Computed values

## ligand-exchange pathway from TaHBr4 + SiH4 to TaH2Br3 + SiH3Br in the gas phase
transition-state theory with Eckart tunneling on PW6B95-D3(BJ)//ωB97X-D3(BJ) results
remark: not checked against measurements
log10 of the bimolecular rate constant in cm³/(molecule·s) at 100 °C (high-pressure limit): -24.8
log10 of the bimolecular rate constant in cm³/(molecule·s) at 200 °C (high-pressure limit): -22.4
log10 of the bimolecular rate constant in cm³/(molecule·s) at 300 °C (high-pressure limit): -20.9
log10 of the bimolecular rate constant in cm³/(molecule·s) at 400 °C (high-pressure limit): -19.7

## the gas-phase protolysis Ir(acac)3 + HI → Ir(acac)2I + Hacac, Hacac: acetylacetone (enol), acac: acetylacetonate
transition-state theory with Eckart tunneling on r2SCAN-D4//ωB97X-D3(BJ) results
remark: the same calculation in ωB97M-V missed its lab check on rates
log10 of the bimolecular rate constant in cm³/(molecule·s) at 100 °C (high-pressure limit): -26.3
log10 of the bimolecular rate constant in cm³/(molecule·s) at 200 °C (high-pressure limit): -23.5
log10 of the bimolecular rate constant in cm³/(molecule·s) at 300 °C (high-pressure limit): -21.7
log10 of the bimolecular rate constant in cm³/(molecule·s) at 400 °C (high-pressure limit): -20.4

## gas-phase abstraction Ru(cod)(CO)3 + OH → Ru(cyclo[CH2CH2CHCHCH2CHCHCH])(CO)3 + H2O, cod: 1,5-cyclooctadiene
transition-state theory with Eckart tunneling on PW6B95-D3(BJ)//ωB97X-D3(BJ) results
remark: not checked against measurements; overstated, as the saddle lies below the reactants
log10 of the bimolecular rate constant in cm³/(molecule·s) at 100 °C (high-pressure limit): -9.5
log10 of the bimolecular rate constant in cm³/(molecule·s) at 200 °C (high-pressure limit): -9.9
log10 of the bimolecular rate constant in cm³/(molecule·s) at 300 °C (high-pressure limit): -10.4
log10 of the bimolecular rate constant in cm³/(molecule·s) at 400 °C (high-pressure limit): -10.6

## gas-phase oxidative addition CuCp + SiH4 → CuH(SiH3)Cp
transition-state theory with Eckart tunneling on PW6B95-D3(BJ)//ωB97X-D3(BJ) results
remark: the same calculation in ωB97M-V missed its lab check on rates; part of the path wasn't followed, so the barrier may be higher; needs a change of spin, so may be far slower; may be far slower at low pressure; a path in another spin may be far faster
log10 of the HPL rate coefficient (cm³ molecule⁻¹ s⁻¹) on the triplet PES at 100 °C: -36.6
log10 of the HPL rate coefficient (cm³ molecule⁻¹ s⁻¹) on the triplet PES at 200 °C: -31.2
log10 of the HPL rate coefficient (cm³ molecule⁻¹ s⁻¹) on the triplet PES at 300 °C: -27.7
log10 of the HPL rate coefficient (cm³ molecule⁻¹ s⁻¹) on the triplet PES at 400 °C: -25.1

## the gas-phase silylation Ga(CH3)3 + Si2Cl6 → Ga(SiCl3)(CH3)2 + SiCl3CH3
transition-state theory with Eckart tunneling on PW6B95-D3(BJ)//ωB97X-D3(BJ) results
remark: not checked against measurements
log10 of the bimolecular rate constant in cm³/(molecule·s) at 100 °C (high-pressure limit): -30.4
log10 of the bimolecular rate constant in cm³/(molecule·s) at 200 °C (high-pressure limit): -27.3
log10 of the bimolecular rate constant in cm³/(molecule·s) at 300 °C (high-pressure limit): -25.2
log10 of the bimolecular rate constant in cm³/(molecule·s) at 400 °C (high-pressure limit): -23.7

## ligand-exchange pathway from WH3(O)F + SiH4 to WH4(O) + SiH3F in the gas phase
transition-state theory with Eckart tunneling on PBE0-D3(BJ)//ωB97X-D3(BJ) (ωB97X-V for some structures) results
remark: not checked against measurements
log10 of the bimolecular rate constant in cm³/(molecule·s) at 100 °C (high-pressure limit): -20.7
log10 of the bimolecular rate constant in cm³/(molecule·s) at 200 °C (high-pressure limit): -19.2
log10 of the bimolecular rate constant in cm³/(molecule·s) at 300 °C (high-pressure limit): -18.1
log10 of the bimolecular rate constant in cm³/(molecule·s) at 400 °C (high-pressure limit): -17.4

## the gas-phase ligand exchange Ti(N(CH3)2)3Cp + Zn(C2H5)2 → Ti(N(CH3)2)2(C2H5)Cp + Zn(N(CH3)2)(C2H5)
transition-state theory with Eckart tunneling on ωB97M-V//ωB97X-D3(BJ) results
remark: not checked against measurements; part of the path wasn't followed, so the barrier may be higher
log10 of the bimolecular rate constant in cm³/(molecule·s) at 100 °C (high-pressure limit): -28.3
log10 of the bimolecular rate constant in cm³/(molecule·s) at 200 °C (high-pressure limit): -26.0
log10 of the bimolecular rate constant in cm³/(molecule·s) at 300 °C (high-pressure limit): -24.5
log10 of the bimolecular rate constant in cm³/(molecule·s) at 400 °C (high-pressure limit): -23.4

## the gas-phase ligand exchange Mo(CH2CHCH2)Cp(CO)2 + Al(CH3)2Cl → MoCpCl(CO)2 + Al(CH2CHCH2)(CH3)2
transition-state theory with Eckart tunneling on ωB97M-V//ωB97X-D3(BJ) results
remark: not checked against measurements; one step's saddle wasn't found in DFT
log10 of the bimolecular rate constant in cm³/(molecule·s) at 100 °C (high-pressure limit): -32.2
log10 of the bimolecular rate constant in cm³/(molecule·s) at 200 °C (high-pressure limit): -27.1
log10 of the bimolecular rate constant in cm³/(molecule·s) at 300 °C (high-pressure limit): -24.3
log10 of the bimolecular rate constant in cm³/(molecule·s) at 400 °C (high-pressure limit): -22.9

## the gas-phase abstraction Ru(cymene)(chd) + CH3 → Ru(cyclo[C(C(CH3)2)CHCHC(CH3)CHCH])(chd) + CH4, chd: 1,3-cyclohexadiene, cymene: p-cymene
transition-state theory with Eckart tunneling on r2SCAN-D4//ωB97X-D3(BJ) results
remark: not checked against measurements
log10 of the bimolecular rate constant in cm³/(molecule·s) at 100 °C (high-pressure limit): -15.1
log10 of the bimolecular rate constant in cm³/(molecule·s) at 200 °C (high-pressure limit): -14.8
log10 of the bimolecular rate constant in cm³/(molecule·s) at 300 °C (high-pressure limit): -14.5
log10 of the bimolecular rate constant in cm³/(molecule·s) at 400 °C (high-pressure limit): -14.3

## the gas-phase protolysis WO(OH)3Cl + H2O → WO(OH)4 + HCl
transition-state theory with Eckart tunneling on PBE0-D3(BJ)//ωB97X-D3(BJ) results
remark: the same calculation in ωB97M-V missed its lab check on rates
log10 of the bimolecular rate constant in cm³/(molecule·s) at 100 °C (high-pressure limit): -14.6
log10 of the bimolecular rate constant in cm³/(molecule·s) at 200 °C (high-pressure limit): -14.4
log10 of the bimolecular rate constant in cm³/(molecule·s) at 300 °C (high-pressure limit): -14.3
log10 of the bimolecular rate constant in cm³/(molecule·s) at 400 °C (high-pressure limit): -14.2

## homogeneous gas-phase ligand exchange Ti(CH3CH(CH3)O)4 + SiH2Cl2 → Ti(CH3CH(CH3)O)3Cl + SiH2ClOCH(CH3)2
transition-state theory with Eckart tunneling on ωB97M-V//ωB97X-D3(BJ) results
remark: not checked against measurements; overstated, as the saddle lies below the reactants
log10 of the bimolecular rate constant in cm³/(molecule·s) at 100 °C (high-pressure limit): -16.8
log10 of the bimolecular rate constant in cm³/(molecule·s) at 200 °C (high-pressure limit): -16.7
log10 of the bimolecular rate constant in cm³/(molecule·s) at 300 °C (high-pressure limit): -16.6
log10 of the bimolecular rate constant in cm³/(molecule·s) at 400 °C (high-pressure limit): -16.5

## reaction of WH2Cl3 with H2 to form WH3Cl2 and HCl in the gas phase
transition-state theory with Eckart tunneling on CCSD(T)//ωB97X-D3(BJ) results
remark: the same calculation in ωB97M-V missed its lab check on rates; a structure keeps a stray imaginary mode; strong spin-orbit coupling is left out; its basis overbinds saddles with such heavy atoms, so the barrier is probably too low
log10 of the bimolecular rate constant in cm³/(molecule·s) at 100 °C (high-pressure limit): -26.4
log10 of the bimolecular rate constant in cm³/(molecule·s) at 200 °C (high-pressure limit): -23.5
log10 of the bimolecular rate constant in cm³/(molecule·s) at 300 °C (high-pressure limit): -21.6
log10 of the bimolecular rate constant in cm³/(molecule·s) at 400 °C (high-pressure limit): -20.2

## gas-phase abstraction Pt(CH3)3Cp + O → Pt(CH2)(CH3)2Cp + OH
transition-state theory with Eckart tunneling on PW6B95-D3(BJ)//ωB97X-D3(BJ) results
remark: not checked against measurements
log10 of the bimolecular rate constant in cm³/(molecule·s) at 100 °C (high-pressure limit): -11.1
log10 of the bimolecular rate constant in cm³/(molecule·s) at 200 °C (high-pressure limit): -11.3
log10 of the bimolecular rate constant in cm³/(molecule·s) at 300 °C (high-pressure limit): -11.4
log10 of the bimolecular rate constant in cm³/(molecule·s) at 400 °C (high-pressure limit): -11.5

## the gas-phase protolysis Sc(Me-amd)3 + N2H4 → Sc(Me-amd)2(NH2NH) + HMe-amd, HMe-amd: N,N'-dimethylacetamidine, Me-amd: N,N'-dimethylacetamidinate
transition-state theory with Eckart tunneling on PW6B95-D3(BJ)//ωB97X-D3(BJ) results
remark: the same calculation in ωB97M-V missed its lab check on rates; overstated, as the saddle lies below the reactants
log10 of the bimolecular rate constant in cm³/(molecule·s) at 100 °C (high-pressure limit): -14.5
log10 of the bimolecular rate constant in cm³/(molecule·s) at 200 °C (high-pressure limit): -13.4
log10 of the bimolecular rate constant in cm³/(molecule·s) at 300 °C (high-pressure limit): -13.6
log10 of the bimolecular rate constant in cm³/(molecule·s) at 400 °C (high-pressure limit): -13.8

## the gas-phase oxidative addition Ir(CH2CHCH2)(CO)2 + H2O → IrH(CH2CHCH2)(OH)(CO)2
transition-state theory with Eckart tunneling on PW6B95-D3(BJ)//ωB97X-D3(BJ) results
remark: the same calculation in ωB97M-V missed its lab check on rates; may be far slower at low pressure
log10 of the bimolecular rate constant in cm³/(molecule·s) at 100 °C (high-pressure limit): -34.8
log10 of the bimolecular rate constant in cm³/(molecule·s) at 200 °C (high-pressure limit): -30.4
log10 of the bimolecular rate constant in cm³/(molecule·s) at 300 °C (high-pressure limit): -27.4
log10 of the bimolecular rate constant in cm³/(molecule·s) at 400 °C (high-pressure limit): -25.3

## ligand-exchange pathway from GaF3 + SiH(CH3)3 to GaHF2 + SiF(CH3)3 in the gas phase
transition-state theory with Eckart tunneling on PBE0-D3(BJ)//ωB97X-D3(BJ) results
remark: not checked against measurements; overstated, as the saddle lies below the reactants
log10 of the bimolecular rate constant in cm³/(molecule·s) at 100 °C (high-pressure limit): -11.8
log10 of the bimolecular rate constant in cm³/(molecule·s) at 200 °C (high-pressure limit): -12.3
log10 of the bimolecular rate constant in cm³/(molecule·s) at 300 °C (high-pressure limit): -12.7
log10 of the bimolecular rate constant in cm³/(molecule·s) at 400 °C (high-pressure limit): -12.9

## reaction of RuHCl3 with H2 to form RuH2Cl2 and HCl in the gas phase
transition-state theory with Eckart tunneling on ωB97M-V//ωB97X-D3(BJ) results
remark: this method missed its lab check on rates; a ground state's spin is unsure; needs a change of spin, so may be far slower; a path in another spin may be far faster
log10 of the HPL rate coefficient (cm³ molecule⁻¹ s⁻¹) on the singlet PES at 100 °C: -19.9
log10 of the HPL rate coefficient (cm³ molecule⁻¹ s⁻¹) on the singlet PES at 200 °C: -18.0
log10 of the HPL rate coefficient (cm³ molecule⁻¹ s⁻¹) on the singlet PES at 300 °C: -16.8
log10 of the HPL rate coefficient (cm³ molecule⁻¹ s⁻¹) on the singlet PES at 400 °C: -15.9

## gas-phase silyl group transfer between SiH2I2 and Si2Cl6 producing SiHI2SiCl3 and SiHCl3
transition-state theory with Eckart tunneling on ωB97M-V//ωB97X-D3(BJ) results
remark: not checked against measurements
log10 of the bimolecular rate constant in cm³/(molecule·s) at 100 °C (high-pressure limit): -53.9
log10 of the bimolecular rate constant in cm³/(molecule·s) at 200 °C (high-pressure limit): -45.8
log10 of the bimolecular rate constant in cm³/(molecule·s) at 300 °C (high-pressure limit): -40.6
log10 of the bimolecular rate constant in cm³/(molecule·s) at 400 °C (high-pressure limit): -36.9

## the gas-phase abstraction Ta(CH3)3Cl2 + H → Ta(CH2)(CH3)2Cl2 + H2
transition-state theory with Eckart tunneling on CCSD(T)//ωB97X-D3(BJ) results
remark: not checked against measurements; its basis overbinds saddles with such heavy atoms, so the barrier is probably too low
log10 of the bimolecular rate constant in cm³/(molecule·s) at 100 °C (high-pressure limit): -13.6
log10 of the bimolecular rate constant in cm³/(molecule·s) at 200 °C (high-pressure limit): -12.9
log10 of the bimolecular rate constant in cm³/(molecule·s) at 300 °C (high-pressure limit): -12.4
log10 of the bimolecular rate constant in cm³/(molecule·s) at 400 °C (high-pressure limit): -11.9

## the gas-phase protolysis NbBr5 + (CH3)2NNH2 → Nb(CH3N(CH3)NH)Br4 + HBr
transition-state theory with Eckart tunneling on PBE0-D3(BJ)//ωB97X-D3(BJ) results
remark: the same calculation in ωB97M-V missed its lab check on rates; overstated, as the saddle lies below the reactants
log10 of the bimolecular rate constant in cm³/(molecule·s) at 100 °C (high-pressure limit): -13.5
log10 of the bimolecular rate constant in cm³/(molecule·s) at 200 °C (high-pressure limit): -13.9
log10 of the bimolecular rate constant in cm³/(molecule·s) at 300 °C (high-pressure limit): -14.2
log10 of the bimolecular rate constant in cm³/(molecule·s) at 400 °C (high-pressure limit): -14.3

## ligand-exchange pathway from SiH(OCH3)3 + SiH4 to SiH2(OCH3)2 + SiH3OCH3 in the gas phase
transition-state theory with Eckart tunneling on PW6B95-D3(BJ)//ωB97X-D3(BJ) results
remark: not checked against measurements; part of the path wasn't followed, so the barrier may be higher
log10 of the bimolecular rate constant in cm³/(molecule·s) at 100 °C (high-pressure limit): -28.5
log10 of the bimolecular rate constant in cm³/(molecule·s) at 200 °C (high-pressure limit): -25.5
log10 of the bimolecular rate constant in cm³/(molecule·s) at 300 °C (high-pressure limit): -23.4
log10 of the bimolecular rate constant in cm³/(molecule·s) at 400 °C (high-pressure limit): -22.0

## the gas-phase protolysis GaH2F + H2 → GaH3 + HF
transition-state theory with Eckart tunneling on CCSD(T)//ωB97X-D3(BJ) results
remark: the same calculation in ωB97M-V missed its lab check on rates; its basis overbinds saddles with such heavy atoms, so the barrier is probably too low
log10 of the bimolecular rate constant in cm³/(molecule·s) at 100 °C (high-pressure limit): -26.8
log10 of the bimolecular rate constant in cm³/(molecule·s) at 200 °C (high-pressure limit): -23.7
log10 of the bimolecular rate constant in cm³/(molecule·s) at 300 °C (high-pressure limit): -21.6
log10 of the bimolecular rate constant in cm³/(molecule·s) at 400 °C (high-pressure limit): -20.1

## gas-phase reaction SiF(CH3)2(N(CH3)2) + HF → SiF2(CH3)(N(CH3)2) + CH4
transition-state theory with Eckart tunneling on CCSD(T)//ωB97X-D3(BJ) results
remark: the same calculation in ωB97M-V missed its lab check on rates
log10 of the bimolecular rate constant in cm³/(molecule·s) at 100 °C (high-pressure limit): -32.4
log10 of the bimolecular rate constant in cm³/(molecule·s) at 200 °C (high-pressure limit): -28.5
log10 of the bimolecular rate constant in cm³/(molecule·s) at 300 °C (high-pressure limit): -25.8
log10 of the bimolecular rate constant in cm³/(molecule·s) at 400 °C (high-pressure limit): -24.0

## gas-phase protolysis MoCp2Cl2 + CH3OH → Mo(CH3O)Cp2Cl + HCl
transition-state theory with Eckart tunneling on r2SCAN-D4//ωB97X-D3(BJ) results
remark: the same calculation in ωB97M-V missed its lab check on rates
log10 of the bimolecular rate constant in cm³/(molecule·s) at 100 °C (high-pressure limit): -27.5
log10 of the bimolecular rate constant in cm³/(molecule·s) at 200 °C (high-pressure limit): -24.8
log10 of the bimolecular rate constant in cm³/(molecule·s) at 300 °C (high-pressure limit): -23.1
log10 of the bimolecular rate constant in cm³/(molecule·s) at 400 °C (high-pressure limit): -21.9

## gas-phase reaction Ru(cyclo[CHCHCHCHN])(EtCp) + Si(NH2)4 → Ru(cyclo[CHCHCHCHN])(NHSi(NH2)3) + EtCpH, second reactant: a molecular model of an amino group; surface modeled: silicon nitride; EtCpH: 1-ethylcyclopentadiene
transition-state theory with Eckart tunneling on PW6B95-D3(BJ)//ωB97X-D3(BJ) results
remark: not checked against measurements; another of the model's groups binds in the highest saddle, which may lie too low
log10 of the bimolecular rate constant in cm³/(molecule·s) at 100 °C (high-pressure limit): -43.5
log10 of the bimolecular rate constant in cm³/(molecule·s) at 200 °C (high-pressure limit): -37.7
log10 of the bimolecular rate constant in cm³/(molecule·s) at 300 °C (high-pressure limit): -33.9
log10 of the bimolecular rate constant in cm³/(molecule·s) at 400 °C (high-pressure limit): -31.2

## gas-phase reaction RuCp2 + SiCl(OSiH3)3 → RuCpCl + Si(OSiH3)3(cyclo[CHCHCHCHCH]), second reactant: a molecular model of a chloride; surface modeled: silica
transition-state theory with Eckart tunneling on PW6B95-D3(BJ)//ωB97X-D3(BJ) results
remark: not checked against measurements
log10 of the bimolecular rate constant in cm³/(molecule·s) at 100 °C (high-pressure limit): -46.4
log10 of the bimolecular rate constant in cm³/(molecule·s) at 200 °C (high-pressure limit): -40.0
log10 of the bimolecular rate constant in cm³/(molecule·s) at 300 °C (high-pressure limit): -35.8
log10 of the bimolecular rate constant in cm³/(molecule·s) at 400 °C (high-pressure limit): -32.8

## gas-phase protolysis Nb((CH3)3CN)(N(CH3)2)3 + H2O2 → Nb((CH3)3CN)(N(CH3)2)2(OOH) + HN(CH3)2
transition-state theory with Eckart tunneling on ωB97M-V//ωB97X-D3(BJ) results
remark: this method missed its lab check on rates; part of the path wasn't followed, so the barrier may be higher; overstated, as the saddle lies below the reactants
log10 of the bimolecular rate constant in cm³/(molecule·s) at 100 °C (high-pressure limit): -10.7
log10 of the bimolecular rate constant in cm³/(molecule·s) at 200 °C (high-pressure limit): -11.6
log10 of the bimolecular rate constant in cm³/(molecule·s) at 300 °C (high-pressure limit): -12.1
log10 of the bimolecular rate constant in cm³/(molecule·s) at 400 °C (high-pressure limit): -12.5

## reaction of Nb(CH3)3Cl2 with N2H4 to form Nb(NH2NH)(CH3)3Cl and HCl in the gas phase
transition-state theory with Eckart tunneling on ωB97M-V//ωB97X-D3(BJ) results
remark: this method missed its lab check on rates; a lower saddle may exist; a far lower saddle may exist; another path may be far faster
log10 of the bimolecular rate constant in cm³/(molecule·s) at 100 °C (high-pressure limit): -19.5
log10 of the bimolecular rate constant in cm³/(molecule·s) at 200 °C (high-pressure limit): -18.5
log10 of the bimolecular rate constant in cm³/(molecule·s) at 300 °C (high-pressure limit): -17.8
log10 of the bimolecular rate constant in cm³/(molecule·s) at 400 °C (high-pressure limit): -17.2

## the gas-phase protolysis InH(CH3)2 + H2 → InH2(CH3) + CH4
transition-state theory with Eckart tunneling on PW6B95-D3(BJ)//ωB97X-D3(BJ) results
remark: the same calculation in ωB97M-V missed its lab check on rates
log10 of the bimolecular rate constant in cm³/(molecule·s) at 100 °C (high-pressure limit): -31.1
log10 of the bimolecular rate constant in cm³/(molecule·s) at 200 °C (high-pressure limit): -27.2
log10 of the bimolecular rate constant in cm³/(molecule·s) at 300 °C (high-pressure limit): -24.6
log10 of the bimolecular rate constant in cm³/(molecule·s) at 400 °C (high-pressure limit): -22.7

## the gas-phase protolysis AlH(CH3)I + HI → AlHI2 + CH4
transition-state theory with Eckart tunneling on PW6B95-D3(BJ)//ωB97X-D3(BJ) results
remark: the same calculation in ωB97M-V missed its lab check on rates
log10 of the bimolecular rate constant in cm³/(molecule·s) at 100 °C (high-pressure limit): -15.2
log10 of the bimolecular rate constant in cm³/(molecule·s) at 200 °C (high-pressure limit): -14.9
log10 of the bimolecular rate constant in cm³/(molecule·s) at 300 °C (high-pressure limit): -14.6
log10 of the bimolecular rate constant in cm³/(molecule·s) at 400 °C (high-pressure limit): -14.4

## reaction of BCl3 with PH3 to form BCl2PH2 and HCl in the gas phase
transition-state theory with Eckart tunneling on PBE0-D3(BJ)//ωB97X-D3(BJ) results
remark: the same calculation in ωB97M-V missed its lab check on rates
log10 of the bimolecular rate constant in cm³/(molecule·s) at 100 °C (high-pressure limit): -28.0
log10 of the bimolecular rate constant in cm³/(molecule·s) at 200 °C (high-pressure limit): -24.8
log10 of the bimolecular rate constant in cm³/(molecule·s) at 300 °C (high-pressure limit): -22.6
log10 of the bimolecular rate constant in cm³/(molecule·s) at 400 °C (high-pressure limit): -21.0

## reaction of GaF3 with PH3 to form Ga(PH2)F2 and HF in the gas phase
transition-state theory with Eckart tunneling on CCSD(T)//ωB97X-D3(BJ) results
remark: the same calculation in ωB97M-V missed its lab check on rates; its basis overbinds saddles with such heavy atoms, so the barrier is probably too low
log10 of the bimolecular rate constant in cm³/(molecule·s) at 100 °C (high-pressure limit): -19.4
log10 of the bimolecular rate constant in cm³/(molecule·s) at 200 °C (high-pressure limit): -18.1
log10 of the bimolecular rate constant in cm³/(molecule·s) at 300 °C (high-pressure limit): -17.2
log10 of the bimolecular rate constant in cm³/(molecule·s) at 400 °C (high-pressure limit): -16.5